Calculations on a single W adatom on Ir-substituted Ta(110) (Ir in 1/4 of the top layer) with r2SCAN+rVV10 (remark: the added element's arrangement is assumed) yield a minimum adatom–Ta distance at the TS of the lowest-barrier hop of 2.40 angstrom, a Δz from the clean surface's topmost atom, at the saddle point of the hop with the lowest activation energy of 1.85 angstrom, a Bader charge at the transition state of the lowest-barrier hop of -0.43 e and a magnitude of the adatom's Hirshfeld spin moment at the transition state of the lowest-barrier hop of 0.83 μB.